DFT results

With PBEsol ΔSCF on r2SCAN+rVV10 geometries, we obtain for a surface Ru atom (bonded to H and 9 Ru; 1.2 Å below the adsorbate-free surface's top heavy atom) beside reacted ZnEt2 (split into C2H5Zn (on Ru) and C2H5 (on Ru)) on (2×2)-O/Ru(0001) (0.25 ML, hcp hollow) (surface concentration Γ = 0.57 nm⁻²) (remark: its lab check passed, but had no case like this; other products may be lower) a core-level Ru 3d5/2 binding energy (from the Fermi level, calibrated to one measured line) of 279.59 eV and a core-level Ru 3d5/2 binding-energy shift (relative to the substrate's own line) of -0.41 eV.